First-principles data

r²SCAN gives Na$_3$Fe$_3$TeO$_8$ [C2/m] a total magnetic moment per atom of 0.87 μB/atom.
GGA-PBEsol predicts that Fe2PBi [P-6m2] has a DOS near E$_F$ (about ±0.2 eV) of 1.262 states/eV per atom, a ⟨v$_F$⟩ of 1.960 10⁵ m/s, a spin polarisation near the Fermi level of -67.75 % and a highest spin moment of any atom of 1.160 Bohr magnetons.
GGA-PBE gives ZrRu [Pm$\bar{3}$m] (at the lattice parameters of TiRu) a DOS near E$_F$ (about ±0.2 eV) of 0.295 states/eV per atom, a ⟨v$_F$⟩ of 7.746 10⁵ m/s, a Drude plasma energy ħω_p averaged over directions of 6.195 eV and a ⟨ρλ⟩ (orientational average) of 11.30 10⁻¹⁶ Ω m².
MACE-MPA-0 (machine-learned potential) predicts that In2GaAs2Sb [P-3m1] (remark: without LO-TO splitting) has a highest Γ-point phonon frequency of 124 cm^-1.